Simulation summary

- Bi₆SrTe [P4/mmm, #123]: r2SCAN, from the optical spectrum Drude plasma frequency 5.76 eV